Computed values

r²SCAN predicts that the (11-22) surface of hexagonal LuP2Ta in P63/mmc has a work function of 4.0 eV.

r²SCAN+rVV10 gives the (001) surface of orthorhombic BiNd2Te4 in Imma a work function of 3.7 eV.

r²SCAN gives the (01-12) surface of trigonal C3Hf2Zr in P-3m1 a work function of 4.1 eV.

r²SCAN gives the (110) surface of ErScZr2Ru4 in P4/mmm a work function of 4.0 eV.

r²SCAN predicts that the (001) surface of orthorhombic perovskite CaCoO3 in Pnma has a work function of 5.7 eV.

r²SCAN gives the (10-11) surface of hexagonal AsCo3Ge2Mn3 in P-62m a work function of 4.4 eV.

GGA-PBEsol predicts that the (10-14) surface of rhombohedral Al3Li in R-3m has a work function of 3.9 eV.

r²SCAN+rVV10 gives the (102) surface of tetragonal I2Y in I4/mmm a work function of 3.8 eV.

r²SCAN gives the (201) surface of cubic FHfS in P213 a work function of 3.9 eV.

r²SCAN+rVV10 gives the (100) surface of cubic Te3Tl in Im-3m a work function of 4.0 eV.

r²SCAN gives the (201) surface of orthorhombic Ag4BaMg in Cmmm a work function of 3.0 eV.

r²SCAN gives the (210) surface of cubic Co2P in Fm-3m (treated as non-magnetic) a work function of 5.0 eV.

r²SCAN predicts that the (10-10) surface of TaNbN2 in P63/mmc has a work function of 4.6 eV.

r²SCAN predicts that the (10-13) surface of hexagonal BaBeSi in P63/mmc has a work function of 2.4 eV.

r²SCAN predicts that the (102) surface of orthorhombic CoMnP4 in P21212 (treated as non-magnetic) has a work function of 5.1 eV.

r²SCAN predicts that the (001) surface of tetragonal Nb6OTa2 in I4/mmm has a work function of 3.4 eV.

r²SCAN gives the (10-1) surface of monoclinic C5Nb2Ta4 in C2/m a work function of 3.6 eV.

r²SCAN predicts that the (100) surface of tetragonal OsRuSiZr in P4/nmm has a work function of 4.1 eV.

r²SCAN+rVV10 gives the (001) surface of tetragonal Te3Y in I41/amd a work function of 5.0 eV.

r²SCAN predicts that the (110) surface of tetragonal Hf2N in P42/mnm has a work function of 3.6 eV.

r²SCAN+rVV10 predicts that the (041) surface of orthorhombic Al2NiZr in Cmcm (treated as non-magnetic) has a work function of 4.1 eV.

r²SCAN+rVV10 gives the (101) surface of tetragonal Bi2Nd3O2 in I4/mmm a work function of 3.0 eV.

r²SCAN gives the (100) surface of cubic Ba2O9Ru3 in I23 a work function of 3.0 eV.

r²SCAN+rVV10 predicts that the (0001) surface of hexagonal CdLi2Si in P63/mmc has a work function of 2.5 eV.

r²SCAN predicts that the (001) surface of tetragonal PbPdTi in I-4c2 has a work function of 4.1 eV.

r²SCAN gives the (111) surface of cubic Bi2CSr6 in Fm-3m a work function of 2.8 eV.

r²SCAN gives the (10-10) surface of hexagonal C2SiZr3 in P63/mmc a work function of 3.2 eV.

r²SCAN predicts that the (100) surface of orthorhombic MnRuSn in Pnma has a work function of 4.0 eV.

r²SCAN gives the (11-22) surface of hexagonal BSc2SeSi in P63/mmc a work function of 3.6 eV.

r²SCAN predicts that the (110) surface of Zr5Mo in C2/m has a work function of 3.2 eV.

r²SCAN predicts that the (221) surface of tetragonal Mo2SiTc in P42/mmc has a work function of 4.2 eV.

r²SCAN gives the (111) surface of NbGe2 in Cmcm a work function of 4.5 eV.